CoNiSi [Pnma], (110) surface, 4.4 Å film; PBEsol+SOC; work function: 4.9 eV
YRu2 [P63/mmc], (10-10) surface, 13.5 Å film; r2SCAN+SOC; work function: 3.0 eV
TaMoTe4, antimony-on-tellurium substitution (site 2 of 4) in a sheet, 1/24 substitution; HSE (remark: doubtful); work function: 5.1 eV
Ti5PtZn2 [I4/mmm], (100) surface, 5.7 Å film; r²SCAN; work function: 4.1 eV
TaNi [P4/nmm], (001) surface plane, 17.3 Å thin film; GGA-PBEsol; work function: 4.6 eV
Sc4CNO2 [I4/mmm], (100) surface plane, 4.5 Å thin film; HISS; work function: 2.2 eV
Mn2FeGe, (110)-oriented film, roughly 8 angstroms thick; HSE (remark: doubtful); work function: 4.3 eV
Ti2WCu [P4/mmm], (110) surface plane, 6.7 Å thin film; r²SCAN; work function: 4.5 eV
Ni2CuAl4 [Amm2], (010) surface, 5.5 Å film; r²SCAN (remark: doubtful: the cells may differ in a second way, such as a distortion that only some of them made, so their differences needn't come from the stated change); work function: 4.2 eV
Nb8Ru, (101) film, about 9 Å thick ({310} on the underlying cubic axes); HSE (remark: doubtful: this k-mesh is coarse for a metal); work function: 3.6 eV
Fe2Ga3 [P-3m1], (0001) surface plane, 19.5 Å thin film; r²SCAN; work function: 4.8 eV
Pb8Te, (001)-oriented film, roughly 10 angstroms thick; r²SCAN; work function: 3.9 eV
CaYSeS [R3m], (11-20) surface plane, 5.9 Å thin film; GGA-PBEsol; work function: 2.6 eV
IrGaGe2 [Cmcm], (110) surface, 3.6 Å film; r²SCAN; work function: 4.5 eV
ScZr3Cu4 [P4/mmm], (110) surface, 6.8 Å film; HSE; work function: 3.6 eV
Sc2ZrGa2 [P4/mbm], (100) surface plane, 11.4 Å thin film; LDA; work function: 3.8 eV
LaPt [Fm-3m], (110) surface, 4.2 Å film; GGA-PBEsol; work function: 3.3 eV
Ta2Al [I41/amd], (001) surface, 12.9 Å film; r2SCAN+SOC; work function: 4.6 eV
BaCd [Pm-3m], (110) surface plane, 11.7 Å thin film; r²SCAN; work function: 2.5 eV
La3CoAl3Sn2 [P-62m], (10-10) surface plane, 6.4 Å thin film; r²SCAN; work function: 3.5 eV
HfZr2Ru3 [P-3m1], (10-10) surface plane, 11.8 Å thin film; HISS; work function: 3.3 eV
Sr3CaZn2 [P4mm], (110) surface plane, 5.4 Å thin film; LDA; work function: 1.5 eV
MgRuCoGe [F-43m], (110) surface plane, 6.3 Å thin film; PBEsol+SOC; work function: 4.3 eV
SrLa2Sn2 [P4/mbm], (100) surface plane, 4.5 Å thin film; HSE; work function: 2.5 eV
Fe2Pd6Cu [Fmmm], (001) surface plane, 11.6 Å thin film; r²SCAN; work function: 4.8 eV
Si4CGe3 [I-42m], (100) surface plane, 5.2 Å thin film; GGA-PBEsol (remark: doubtful); work function: 4.7 eV
TiPtAu, (001) film, about 8 Å thick (on the ordered crystal's own axes), with Zn for the outermost Au; BEEF-vdW; work function: 4.5 eV
SrPdSi [P213], (001) surface, 6.5 Å film; GGA-PBEsol; work function: 3.4 eV
CaZn2GaAl [I-4m2], (100) surface plane, 8.1 Å thin film; r2SCAN+SOC (remark: doubtful); work function: 3.9 eV
HfV2B6 [P6/mmm], (10-10) surface plane, 4.6 Å thin film; GGA-PBEsol; work function: 5.4 eV
Ir2CoPt [P4mm], (110) surface, 3.8 Å film; vdW-DF2; work function: 5.8 eV
NdRu2Ge2 [I4/mmm], (100) surface plane, 6.3 Å thin film; TASK; work function: 3.8 eV